Calculated properties

monoclinic ordered Hf0.75Zr0.25SeTe (space group Cm) by PBE+D3(BJ) → mean interatomic distance between selenium and its 3 nearest neighbouring atoms 2.671 Å
W3MoSe6Te2 (space group Pm) by r²SCAN+D3(BJ) → mean interatomic distance between selenium and its 3 nearest neighbouring atoms 2.535 Å
monoclinic ordered GeS0.5Te0.125Se0.375 (space group Cm) by rev-vdW-DF2 → mean interatomic distance between selenium and its 3 nearest neighbouring atoms 2.588 Å, mean interatomic distance between tellurium and its 3 nearest neighbouring atoms 2.742 Å
monoclinic ordered BiSbS1.5Te0.75Se0.75 (space group Pm) by PBE+D3(BJ) → mean interatomic distance between selenium and its 3 nearest neighbouring atoms 2.958 Å, mean interatomic distance between tellurium and its 3 nearest neighbouring atoms 3.060 Å
orthorhombic ordered Zr0.5Ti0.5Se0.5S1.5 (space group Amm2) by DFT-PBEsol → mean interatomic distance between selenium and its 3 nearest neighbouring atoms 2.572 Å
SnSeS (space group Imma) by DFT-PBE → mean interatomic distance between selenium and its 3 nearest neighbouring atoms 2.737 Å
monoclinic P2Se3 (space group C2/m) by PBE+D3(BJ) → mean interatomic distance between selenium and its 3 nearest neighbouring atoms 2.501 Å
W2Mo2SeSTe6 (space group Pm) by rev-vdW-DF2 → mean interatomic distance between selenium and its 3 nearest neighbouring atoms 2.551 Å, mean interatomic distance between sulfur and its 3 nearest neighbouring atoms 2.436 Å
monoclinic P2S2Se (space group Cm) by PBE+D3(BJ) → mean interatomic distance between selenium and its 3 nearest neighbouring atoms 2.479 Å, mean interatomic distance between sulfur and its 3 nearest neighbouring atoms 2.358 Å
monoclinic ordered GeS0.25Se0.75 (space group Pm) by rVV10 → mean interatomic distance between selenium and its 3 nearest neighbouring atoms 2.625 Å
monoclinic Hf2S4SeTeZr (space group Cm) by PBE+D3(BJ) → mean interatomic distance between selenium and its 3 nearest neighbouring atoms 2.678 Å, mean interatomic distance between tellurium and its 3 nearest neighbouring atoms 2.878 Å
monoclinic ordered W0.25Mo0.75Se0.75S0.75Te0.5 (space group Pm) by PBE+D3(BJ) → mean interatomic distance between selenium and its 3 nearest neighbouring atoms 2.540 Å, mean interatomic distance between sulfur and its 3 nearest neighbouring atoms 2.403 Å
monoclinic ordered Sn0.5Ge0.5Te0.5Se0.5 (space group Pm) by rev-vdW-DF2 → mean interatomic distance between selenium and its 3 nearest neighbouring atoms 2.716 Å, mean interatomic distance between tellurium and its 3 nearest neighbouring atoms 2.904 Å
Sn4S5Te2Se (space group Cm) by DFT-PBEsol → mean interatomic distance between selenium and its 3 nearest neighbouring atoms 2.720 Å, mean interatomic distance between tellurium and its 3 nearest neighbouring atoms 2.901 Å
monoclinic ordered Ga2Se1.5Te1.5 (space group Cm) by PBE+D3(BJ) → mean interatomic distance between selenium and its 3 nearest neighbouring atoms 2.625 Å
monoclinic S6Se2Sn3Zr (space group C2/m) by r²SCAN+D3(BJ) → mean interatomic distance between selenium and its 3 nearest neighbouring atoms 2.692 Å, mean interatomic distance between sulfur and its 3 nearest neighbouring atoms 2.582 Å
monoclinic ReS2Se2W (space group Pm) by PBE+D3(BJ) → mean interatomic distance between selenium and its 3 nearest neighbouring atoms 2.537 Å
monoclinic Cd5PbS2Se3Te (space group Cm) by DFT-PBEsol → mean interatomic distance between selenium and its 3 nearest neighbouring atoms 2.676 Å, mean interatomic distance between sulfur and its 3 nearest neighbouring atoms 2.545 Å
orthorhombic ordered InSe0.5S0.5 (space group Pmn21) by DFT-PBEsol → mean interatomic distance between selenium and its 3 nearest neighbouring atoms 2.670 Å
monoclinic ordered WReS2Te1.5Se0.5 (space group Pm) by PBE+D3(BJ) → mean interatomic distance between selenium and its 3 nearest neighbouring atoms 2.535 Å, mean interatomic distance between tellurium and its 3 nearest neighbouring atoms 2.741 Å
Mo4S5TeSe2 (space group Pm) by PBE+D3(BJ) → mean interatomic distance between selenium and its 3 nearest neighbouring atoms 2.526 Å, mean interatomic distance between tellurium and its 3 nearest neighbouring atoms 2.696 Å
monoclinic NbSe8W3 (space group Pm) by r²SCAN+D3(BJ) → mean interatomic distance between selenium and its 3 nearest neighbouring atoms 2.578 Å
Sn2Ge6Se7S (space group Cm) by rev-vdW-DF2 → mean interatomic distance between selenium and its 3 nearest neighbouring atoms 2.667 Å, mean interatomic distance between sulfur and its 3 nearest neighbouring atoms 2.476 Å
monoclinic I4SSb4Se3 (space group Pm) by PBE+D3(BJ) → mean interatomic distance between selenium and its 3 nearest neighbouring atoms 2.743 Å, mean interatomic distance between sulfur and its 3 nearest neighbouring atoms 2.634 Å